First-principles data

r²SCAN run on YAlTeO6 [P-31c], (10-12) surface finished: valence band maximum below the vacuum level = 6.61 eV
r²SCAN run on HgIn4P4S [R3m], (11-20) surface finished: valence band maximum below the vacuum level = 5.55 eV